DFT results

At the PET-OMat-S (machine-learned potential) level, CaGa2 [P63/mmc] shows a V/N of 21.6 A^3/atom.
At the rSCAN level, the (110) surface plane of Hf [#225] (9.4-Å-thick slab) (remark: doubtful: it includes the strain energy of another functional's geometry) shows an E_surf of 1.84 J m⁻².
At the DFT (r2SCAN) level, the (110) surface of MnFeNi [Pmmm] (8.0 Å film) shows a mean density of states in a window of roughly ±0.2 eV centred on E_F of 0.914 states/eV per atom, a spin polarisation near the Fermi level of -38.42 % and a largest local magnetic moment (spin contribution) of 3.556 μ_B.
According to DFT-PBEsol, a neutral Te-on-Mo antisite in Mo3TlTe3 [P63/m] (28-atom cell, from the pure elements) has a formation energy of 1.95 eV.
At the DFT-PBEsol level, a neutral vacant Ta site (Va_Ta) (site 2 of 2) in HfTa2NbC4 [#10] (supercell of 32 atoms) shows a mean outward relaxation of the nearest neighbours around the defect of 0.041 Å and a largest host-atom relaxation distance of 0.085 Å.
At the HSEsol level, a sheet of HfSe2 shows an electron affinity of 4.90 eV.
At the DFT-PBEsol level, a substitutional Si impurity at the C site (Si_C) (site 4 of 4) in Ta6NbC7 [#166] (14.3% Si-doped) shows a mean density of states in a window of roughly ±0.4 eV centred on E_F of 0.408 states/eV per atom.
At the DFT (LDA) level, the (001) surface plane of baddeleyite-type NbNO [#14] (7.7-Å-thick slab) shows an electron affinity of 5.18 eV.
At the PBE+D3(BJ) level, the (0001) surface plane of Te-I (6.0-Å-thick slab) shows an electron affinity of 5.17 eV. Experiment gives Te (P3121) an electron affinity of 4.6 eV.
At the r2SCAN+SOC level, a substitutional Hf impurity at the Ta site (Hf_Ta) in TiTaSi2 [#187] (1 of 9 replaced) shows a mean density of states in a window of roughly ±0.4 eV centred on E_F of 0.458 states/eV per atom.
At the DFT-PBEsol level, Ti2CSn MAX phase [#194] (with +1.6% equibiaxial strain parallel to (0001) in the ordered crystal's frame) shows a mean density of states in a window of roughly ±0.4 eV centred on E_F of 0.479 states/eV per atom.
At the PBE+D3(BJ) level, a neutral vacant Ge site (Va_Ge) (site 2 of 2) in Ge3Si3N8 [#5] (supercell of 28 atoms) shows a total spin moment m_s of the cell of 4 μ_B and a largest local magnetic moment (spin contribution) of 0.466 μ_B.